EuPd₂Ge [Pnma] was studied in DFT (r2SCAN), where its density of states at the Fermi energy equals 0.92 per eV per atom.

Within r2SCAN+rVV10, Ba2MgThS5 [Cmc21] is found to have an avg. Bader charge (Ba) of 1.48 e, an avg. Bader charge (Mg) of 1.67 e, an avg. Bader charge (Th) of 2.35 e and an avg. Bader charge (S) of -1.40 e.